formula	symmetry	case	method	remark	result
monoclinic lutetium niobate (LuNbO4)	C2/m	-	r2SCAN+D3(BJ)-ATM+SOC	-	theoretical energy gap 3.76 eV
MgO	Ibam	P substituting for O (site 2 of 3), 1 in 24	DFT-r2SCAN	-	net spin magnetisation per cell 1 Bohr magnetons
monoclinic IrNi2PtSi4	Pm	-	DFT-PBEsol	-	DOS within ~0.4 eV of EF 0.261 states/eV per atom
Sc3NiAl3Si2	P-62m	(10-10) surface, 22.7 Å film	vdW-DF2	-	DOS within ~0.2 eV of EF 0.453 states/eV per atom
orthorhombic InTi5	Amm2	(010) facet, film thickness 4.4 Å	DFT-HSE06	-	DOS within ~0.2 eV of EF 0.696 states/eV per atom
tetragonal CdKO2Rb	I4mm	-	SevenNet-l3i5 (machine-learned potential)	-	elastic constant C44 10.30 GPa; isotropic Poisson ratio (VRH) 0.279; polycrystalline longitudinal elastic wave velocity vl 3.316 km/s; polycrystalline transverse sound velocity 1.836 km/s; Debye temperature ΘD from the average sound velocity 210.0 K
hexagonal BaGe2Rh3	P6/mmm	As_Ge, 1 of 12 replaced	DFT-HSE06	-	substitution energy -0.25 eV
orthorhombic CaH4Pt	Immm	(001) facet, film thickness 10.2 Å	HISS	doubtful: it includes the strain energy of another functional's geometry	surface energy 0.19 J/m2
Cl7Nb3Te	-	Va_Cl^{0} (site 3 of 3) in a sheet, 33-atom simulation cell	HSE12	doubtful	electron affinity 4.37 eV
orthorhombic BaIrP	Cmce	(001) facet, film thickness 7.7 Å	DFT-HSE06	-	ionization potential 4.00 eV
cubic rhenium trioxide	-	H_O, 1 of 24 replaced	DFT-PBEsol	-	DOS within ~0.4 eV of EF 0.229 states/eV per atom
MgAg3Zn3	P63/m	(0001) surface, 9.0 Å film	optPBE-vdW	-	vacuum work function 4.56 eV
cubic Cu7O12Sr	Im-3	N_O, 1 of 24 replaced	HISS	doubtful: the cell isn't fully relaxed	DOS within ~0.4 eV of EF 0.052 states/eV per atom
CoNi2Cu2Al5	P4mm	(110) surface, 4.1 Å film	DFT-r2SCAN	-	DOS within ~0.2 eV of EF 0.420 states/eV per atom; DOS spin polarization near EF -3.27 %; maximum site-projected spin moment 1.319 Bohr magnetons
Ti3Pd4	I4/mmm	-	PET-OMAD-S (machine-learned potential)	-	softest optical mode frequency at q = 0 (negative if unstable) 84.71 cm⁻¹
cubic AlFe4W	F-43m	Sn_Al, 1 of 4 replaced	v2-sregTM	-	DOS within ~0.4 eV of EF 0.838 states/eV per atom; DOS spin polarization near EF -6.48 %; net spin magnetisation per cell 25.93 Bohr magnetons; maximum site-projected spin moment 1.827 Bohr magnetons